DFT results

Q: What does r²SCAN+rVV10 give for Pb7Se4SnTe4 (space group Pm) (under biaxial strain of -1.6% in the (010) plane)?
A: The strain energy is 4.500 meV atom⁻¹ and the average in-plane stress (σ_xx + σ_yy)/2 (tensile > 0) is -1.482 GPa.

Task: estimate the PET-MAD-S 1.6 (machine-learned potential) result for AlTi5 (space group Cmmm) (under biaxial strain of -1.6% in the (001) plane).
Answer: strain energy 3.482 meV atom⁻¹ and average in-plane stress (σ_xx + σ_yy)/2 (tensile > 0) -1.982 GPa

Q: What does vdW-DF2 give for Al2Ga4PSb5 (space group P3m1) ([1-100] axis strained uniaxially by +0.75%)?
A: The strain energy is 0.345 meV atom⁻¹ and the uniaxial stress (tension positive) is 0.501 GPa.

Q: What does BEEF-vdW give for GeSSe3Sn (space group P3m1) (under biaxial strain of +2.4% in the (0001) plane)?
A: The strain energy is 9.874 meV atom⁻¹ and the average in-plane stress (σ_xx + σ_yy)/2 (tensile > 0) is 2.345 GPa.